Calculated properties

Q: What does MEAM (force field) give for Ni3Pd (space group Fm-3m)?
A: The volume is 12.1 Å^3/atom.

Task: estimate the DFT-r2SCAN result for cubic CaY (space group Pm3̄m) (uniaxial strain ∥ [110]: -3%).
Answer: volume 36.0 Å^3/atom

Q: What does PET-OMat-S (machine-learned potential) give for rhombohedral CdSnSbBi (space group R3m) (biaxial ε∥ = +1.5%, (0001) plane)?
A: The volume is 38.9 Å^3/atom.

Q: What does MS2 give for orthorhombic GaAl₂As₃ (space group Cmcm) (under 6 GPa pressure)?
A: The volume is 20.5 Å^3/atom.